Compound & Space group & Method & Computed least direct gap [eV] & Computed band gap with spin-orbit coupling [eV] \\
\hline
trigonal CaSn$_{2}$Te$_{3}$ & P-3m1 & HSE06 & 0.96 & 0.76 \\
Ti6Ga2O & Fm-3m & HSE06 & 0.37 & 0.31 \\